Within rev-vdW-DF2, a sheet of HfPtSe3Te (Pm) (2 layers) (remark: doubtful) is found to have a work function of 5.05 eV.
Within r²SCAN+rVV10, a nanosheet of HfVSe₄ (hafnium vanadium selenide) (P2/m) (thickness 1 layer) is found to have a work function of 5.68 eV.
Within DFT-PBE, the (0001) facet of Hf₃Sb (hafnium antimonide) (P6₃/mmc) (10.3 Å thick film) is found to have a work function of 4.08 eV.
The (101̄0) facet of RbC₈ (rubidium carbide) (P6/mmm) (8.6 Å thick film) was studied in DFT-PBE, where its work function equals 2.99 eV.
a (1 0 0)-oriented delta-Ni₂Si surface (7.5 Å thick film) was studied in DFT-PBE, where its work function equals 4.67 eV. In experiments on Ni2Si (Pnma), the work function is 4.9 eV.
The (1 0 0) facet of VTaO₄ (vanadium tantalum oxide) (Cmmm) (9.9 Å thick film) was studied in DFT-PBE, where its work function equals 4.23 eV.
The point defect I_Te in a sheet of HfSeTe (8.33% I-doped) was studied in PW91 (remark: doubtful), where its work function equals 4.53 eV.
The (112̄0) facet of ZrBeSi (zirconium beryllium silicide) (P6₃/mmc) (3.7 Å thick film) was studied in DFT-HSE06, where its work function equals 4.18 eV.
a (1 0 0)-oriented GeC₃ surface (Imm2) (7.1 Å thick film) was studied in DFT-PBEsol, where its work function equals 4.90 eV.
Within DFT-r2SCAN, the (010) surface of MoPAs (Cmc21) (5.8 Å film) is found to have a work function of 4.92 eV.
Within DFT-r2SCAN, the (1 0 0) facet of CoPdSi₂ (cobalt palladium silicide) (P2₁) (9.2 Å thick film) is found to have a work function of 4.65 eV.
The (001) surface of MoCrSiGe (P21) (9.7 Å film) was studied in DFT-PBEsol, where its work function equals 4.14 eV.
Within PBE+D3(BJ), a nanosheet of WMoTe₄ (tungsten molybdenum telluride) (Pmn2₁) (3-layer slab) (remark: doubtful) is found to have a work function of 4.42 eV.
Within DFT-PBE, the (11-20) surface of VN (P63/mmc) (5.5 Å film) is found to have a work function of 3.77 eV. Experiment gives VN (Fm-3m) a work function of 3.56 eV.
Within DFT-PBEsol, the (110) surface of W6Mo (C2/m) (8.7 Å film) is found to have a work function of 4.65 eV.
Within DFT-PBE, the (0 0 1) facet of AgZr₂ intermetallic (I4/mmm) (18.2 Å thick film) is found to have a work function of 3.72 eV.